Computed values

Crystal	Space group	System	Functional	Surface energy γ [J/m2]
orthorhombic Fe3PtNi2(100) surface	Pmma	3.6 Å thick	GGA-PBEsol	2.60